Calculations on Hg₄SSe₂Te in R3m (+1.5% biaxial strain in the (10-10) plane, other dimensions held) with N12 yield a strain energy of 3.730 meV per atom and a ⟨σ∥⟩ (tension positive) of 1.407 GPa.
Calculations on AuS (gold sulfide) in Fm3̄m with DFT-LDA yield a cell volume per atom of 17.1 A^3/atom.